First-principles data

| compound | symmetry | system | theory | mean outward displacement of first-shell atoms from the defect site [Å] | largest displacement magnitude among host-lattice atoms [Å] |
|---|---|---|---|---|---|
| ZrNbN2 | P-6m2 | neutral Nb vacancy, 36-atom cell | DFT-PBE | 0.119 | 0.138 |
| Be2 Ga1 Ti3 | P-3m1 | neutral Ga-on-Be antisite defect, 36-atom supercell | DFT-r2SCAN | 0.036 | 0.572 |
| rhombohedral alite (Ca$_{3}$SiO$_{5}$) | - | neutral missing O atom (site 5 of 9), 27-atom supercell | DFT-PBEsol | -0.165 | 0.202 |
| NaInO2 | R-3m | neutral O vacancy, 28-atom cell | DFT-PBEsol | 0.023 | 0.092 |
| ordered Mg$_{0.5}$Zn$_{0.5}$Te | Pmn2$_{1}$ | neutral missing Mg atom, 32-atom supercell | DFT-PBE | -0.210 | 0.258 |
| ordered Mg$_{0.5}$Zn$_{0.5}$SnO$_{3}$ | R3 | neutral missing Zn atom, 40-atom supercell | DFT-PBEsol | 0.150 | 0.162 |
| Na1 O2 Tl1 | R-3m | neutral Na-on-Tl antisite defect, 28-atom supercell | DFT-PBEsol | 0.122 | 0.131 |
| HfCoSi | Imm2 | neutral Hf vacancy, under -0.75% of biaxial strain in the (110) plane (on the ordered crystal's own axes), 24-atom cell | DFT-PBEsol | -0.967 | 0.986 |
| Rb4 S4 V1 | P-43m | neutral missing vanadium atom, 36-atom supercell | DFT-PBE | 0.854 | 0.854 |
| Al1 B3 N4 | Pm | neutral missing Al atom, 32-atom supercell | rev-vdW-DF2 | -0.017 | 0.493 |
| As6 B1 Ga5 | P3m1 | neutral missing As atom (site 4 of 6), 48-atom supercell | DFT-PBEsol | 0.866 | 1.167 |
| Ge1 O1 | P4/nmm | neutral missing O atom, 32-atom supercell | r2SCAN+rVV10 | -0.069 | 0.072 |